Computed values

When a (001)-oriented surface of Ta3Ni7Te2 (P-4m2, tetragonal) (spin-paired calculation) is calculated with r2SCAN meta-GGA, the surface energy is 0.06 J/m2.